Computed values

[r2SCAN+rVV10] RbBaInBr6 [P-31c]: mean Bader charge (Rb) = 0.86 e, mean Bader charge (Ba) = 1.59 e, mean Bader charge (In) = 1.56 e, mean Bader charge (Br) = -0.67 e
[r2SCAN+rVV10] Ba2CeCdSe5 [Cmc21]: mean Bader charge (Ba) = 1.46 e, mean Bader charge (Ce) = 1.84 e, mean Bader charge (Cd) = 0.73 e, mean Bader charge (Se) = -1.10 e
[r²SCAN] VRh2Pt8 [C2/m]: mean Bader charge (V) = 1.46 e, mean Bader charge (Rh) = 0.22 e, mean Bader charge (Pt) = -0.24 e
[r²SCAN] Sc3AgZn2 [P4/mmm]: mean Bader charge (Sc) = 1.48 e, mean Bader charge (Ag) = -1.54 e, mean Bader charge (Zn) = -1.45 e
[r²SCAN] Ag3ZnGa7 [C2/m]: mean Bader charge (Ag) = -0.18 e, mean Bader charge (Zn) = -0.02 e, mean Bader charge (Ga) = 0.08 e
[r²SCAN] Sc4SbAsTe2 [P2/m]: mean Bader charge (Sc) = 1.59 e, mean Bader charge (Sb) = -1.71 e, mean Bader charge (As) = -1.92 e, mean Bader charge (Te) = -1.36 e
[r2SCAN+rVV10] Y8Ga3Te4S [R-3m]: mean Bader charge (Y) = 1.67 e, mean Bader charge (Ga) = -2.01 e, mean Bader charge (Te) = -1.43 e, mean Bader charge (S) = -1.60 e
[r²SCAN] Ti4Co7Ge6 [Im-3m]: mean Bader charge (Ti) = 1.46 e, mean Bader charge (Co) = -0.43 e, mean Bader charge (Ge) = -0.47 e
[r²SCAN] Mg3Pt12Ga [P4/mmm]: mean Bader charge (Mg) = 1.66 e, mean Bader charge (Pt) = -0.50 e, mean Bader charge (Ga) = 0.99 e
[r²SCAN] Bi2Si3O9 [P63/m]: mean Bader charge (Bi) = 2.08 e, mean Bader charge (Si) = 3.33 e, mean Bader charge (O) = -1.57 e
[r2SCAN+rVV10] NaScIn2I6 [R3]: mean Bader charge (Na) = 0.86 e, mean Bader charge (Sc) = 1.80 e, mean Bader charge (In) = 0.67 e, mean Bader charge (I) = -0.67 e
[r2SCAN+rVV10] Rb2Gd2Te3S [P3m1]: mean Bader charge (Rb) = 0.78 e, mean Bader charge (Gd) = 1.81 e, mean Bader charge (Te) = -1.26 e, mean Bader charge (S) = -1.40 e